{"formula": "Al2GaSc3N6", "sg": "P3m1", "case": "C substitutional on N (site 6 of 6), 1 in 18", "xc": "BEEF-vdW", "remark": "doubtful: it includes the strain energy of another functional's geometry", "energy of substitution [eV]": 3.54}